[r²SCAN] Fe8Al (R-3): atomic volume = 11.9 Å^3/atom